Formula & Symmetry & System & Method & Remark & Result \\
\hline
ordered In0.75Ga0.25Te0.5Se0.5 & R3m & shear strain of +2.25% between the [1-100] and [11-20] directions & rVV10 & - & strain energy 0.950 meV per atom; σ_shear 0.417 GPa \\
KLi2VO4 & I-42m & - & DFT (r2SCAN) & without LO-TO splitting & highest phonon wavenumber at q = 0 (without LO–TO splitting) 833 cm⁻¹ \\
CsHSe & Pm & - & AK13 & - & orientationally averaged electronic relative permittivity ε_r,∞ 2.959; polarization-averaged long-wavelength refractive index 1.720 \\
Pb5HgS6 & P-3m1 & - & DFT (PBEsol) & - & cell volume per atom 24.7 Å^3/atom \\
Y2SnC & R-3m & - & hybrid DFT (HSE06) & - & cell volume per atom 22.4 Å^3/atom \\
ordered Mg0.2Zn0.4Hg0.4Te & Imm2 & - & DFT (PBEsol) & - & lowest optical phonon frequency at Γ (imaginary shown as negative) 21.87 cm⁻¹ \\
ordered Hg0.8Zn0.2S0.4Te0.6 & R3m & - & DFT (r2SCAN) & - & calculated bandgap 0.00 eV \\
glaserite-type K3ScV2O8 & - & - & HSE06+BSE & - & exciton binding energy (lowest direct state) 1.786 eV; first bright exciton energy E_X 3.291 eV; refractive index n at 589 nm with electron-hole interaction 1.966 \\
ordered PbZnS1.5Te0.5 & Pm & - & DFT (PBEsol) & - & calculated minimum vertical band gap 1.695 eV \\
Ta2NbN3 & Ima2 & - & DFT (r2SCAN) & - & D(E) averaged from about 0.4 eV below to about 0.4 eV above E_F 0.111 states/eV per atom \\
MnCo2AuN & P4/mmm & - & DFT (PBEsol) & - & net magnetic moment μ 1.15 μB per atom \\
InAl5N6 & R3 & - & DFT (r2SCAN) & - & elastic stiffness constant C33 359.5 GPa; elastic stiffness constant C44 104.9 GPa; Poisson's ratio from the Hill-averaged bulk and shear moduli 0.255; empirically estimated Vickers hardness 17.46 GPa; v_L (polycrystal) 9.219 km s⁻¹; shear sound speed (polycrystalline) 5.284 km s⁻¹ \\
Y2Pt3AuAl2 & P3m1 & lattice fixed to that of Y2Pt3NiAl2 & r2SCAN+rVV10 & - & calculated bandgap 0.00 eV \\
RbK2Cu3Cl6 & C2/m & - & DFT (PBEsol) & doubtful & m_h* (harmonic average over directions) 3.752 m₀ \\
Cu2ZnSiS2Se2 & Fmm2 & -2% biaxial strain in the (001) plane & DFT (r2SCAN) & without LO-TO splitting & highest phonon wavenumber at q = 0 (without LO–TO splitting) 472 cm⁻¹ \\
LiTiRhPb & F-43m & - & DD-r2SCANH & - & calculated bandgap 1.38 eV \\
Hf2Sn & Cmmm & -1% biaxial strain in the (100) plane & r2SCAN-L & - & D(E) averaged from about 0.2 eV below to about 0.2 eV above E_F 0.657 states/eV per atom \\
Cr2MoVN4 & P3m1 & - & MACE-MPA-0 (machine-learned potential) & - & lowest optical phonon frequency at Γ (imaginary shown as negative) 123.0 cm⁻¹ \\
Ru5Al & P-62m & - & DFT (r2SCAN) & - & c-axis resistivity–mean free path product 8.522 10⁻¹⁶ Ω m² \\
ordered In0.5Ga0.25Al0.25As & Pmm2 & - & DFT (PBEsol) & - & lowest optical phonon frequency at Γ (imaginary shown as negative) 45.96 cm⁻¹; orientation-averaged phonon thermal conductivity at room temperature 13.42 W/m·K; isotropic average of the lattice thermal conductivity tensor at room temperature in the absence of isotopic disorder 13.47 W/m·K \\
BaMgO2 & P3121 & - & r2SCAN+D3(BJ) & - & lowest optical phonon frequency at Γ (imaginary shown as negative) 86.76 cm⁻¹; orientationally averaged electronic relative permittivity ε_r,∞ 3.409; polarization-averaged long-wavelength refractive index 1.846; optical birefringence (extraordinary minus ordinary) 0.021 \\
Sr6CuN & C2/m & lattice fixed to that of Sr6AuN & PET-MAD-S 1.6 (machine-learned potential) & - & lowest optical phonon frequency at Γ (imaginary shown as negative) 56.49 cm⁻¹ \\
ordered Mg0.25Cd0.25Zn0.5Te0.5S0.5 & P2 & - & HISS & doubtful: it includes the strain energy of another functional's geometry & alloy formation enthalpy from the P-42m parent compounds MgCdZn2S4 and MgCdZn2Te4 57.05 meV per atom \\
YAuSi & P63mc & - & hybrid DFT (HSE06) & - & calculated bandgap 0.00 eV \\